Calculated properties

a polar o-phase (Pca21) ZrO2 (011) film with 7 layers of metal ions and vacuum on both sides (polar axis c, bare) was studied in r²SCAN+rVV10 (remark: not checked against measurements; it may have no barrier to the lower form; only metastable), where its average bond length d_avg in cation layer 1 counted from the face on the positive side of the polarization equals 2.086 Å, its average bond length d_avg in cation layer 2 counted from the face on the positive side of the polarization equals 2.153 Å, its average bond length d_avg in cation layer 3 counted from the face on the positive side of the polarization equals 2.119 Å, its average bond length d_avg in cation layer 4 counted from the face on the positive side of the polarization equals 2.133 Å, its average bond length d_avg in cation layer 5 counted from the face on the positive side of the polarization equals 2.132 Å and its average bond length d_avg in cation layer 6 counted from the face on the positive side of the polarization equals 2.138 Å. a free-standing HfO2 slab (parent phase: monoclinic P21/c, orientation: (001), cation layers: 6) (with 2 HCl taken up on each face per 26 Å² cell) was studied in r²SCAN+rVV10 (remark: not checked against measurements), where its mean nearest-neighbor cation–anion distance in cation layer 1 from the surface (two-face average) equals 2.182 Å, its mean nearest-neighbor cation–anion distance in cation layer 2 from the surface (two-face average) equals 2.122 Å and its mean nearest-neighbor cation–anion distance in cation layer 3 from the surface (two-face average) equals 2.124 Å. a free-standing (010) film of 7 cation layers cut from monoclinic (P21/c) Hf0.5Zr0.5O2 (Hf and Zr in alternate planes, bare) was studied in r²SCAN+rVV10 (remark: not checked against measurements), where its mean nearest-neighbor cation–anion distance in cation layer 1 from the surface (two-face average) equals 2.084 Å, its mean nearest-neighbor cation–anion distance in cation layer 2 from the surface (two-face average) equals 2.136 Å, its mean nearest-neighbor cation–anion distance in cation layer 3 from the surface (two-face average) equals 2.130 Å and its mean nearest-neighbor cation–anion distance in cation layer 4 from the surface (two-face average) equals 2.134 Å.